When Fe$_5$Co$_7$ (space group P3m1, no. 156) is calculated with r²SCAN, the density of states within about 0.4 eV of the Fermi level is 0.894 states/eV per atom, the spin polarisation near the Fermi level is -71.19 % and the largest spin moment on one atom is 2.859 μB. We ran LDA on a (001) slab of Sr$_2$ZnO$_3$ (space group C2/c, no. 15) (slab thickness = 5.9 Å) and found that its ionization potential is 4.71 eV. We ran r²SCAN+rVV10 on a (001) slab of Cu$_2$HfS$_2$Se (space group C2/m, no. 12) (slab thickness = 6.6 Å) (remark: doubtful: it includes the strain energy of another functional's geometry) and found that its surface energy is 0.56 J/m². When ZnCuMo$_2$O$_8$ (space group P-1, no. 2) is calculated with GGA-PBEsol, the median energy of the optical transitions is 4.562 eV. When the point defect Sn$_\text{Al}$ (site 2 of 4) in Sr$_3$MgAl$_8$ (space group R3m, no. 160) (1/32 substitution) is calculated with r²SCAN (remark: doubtful), the density of states within about 0.4 eV of the Fermi level is 0.493 states/eV per atom. When the neutral point defect V$_\text{Nb}$ (site 4 of 4) in Nb$_7$Mo (space group P4/mmm, no. 123) (periodic cell with 32 atoms) is calculated with HSE06, the density of states within about 0.4 eV of the Fermi level is 1.066 states/eV per atom. When TaNb2WS8 (space group P-6m2) is calculated with r²SCAN+SOC, the density of states within about 0.4 eV of the Fermi level is 0.503 states/eV per atom. When a (001) slab of K$_2$TeBr$_4$I$_2$ (space group C2/m, no. 12) (slab thickness = 19.3 Å) is calculated with r²SCAN, the surface energy is 0.07 J/m².